Computed values

α-cristobalite SiO<sub>2</sub>(101) with a single-silanol density of 4.9 nm⁻², band of the Si-O stretch of OH bonded to Hf and Si (one mode per cell) at the reacting site before the step O-HfCl3* + HCOOH → O-HfCl2(O2CH)* + HCl (earlier: HfCl4 binds at O-H and loses Cl as HCl), 1.6 nm² cell | PBEsol (remark: not checked against measurements; less sure, as it couples to atoms that were held; rough, from few k-points) | infrared intensity (per cell, summed over both in-plane directions) 440 km/mol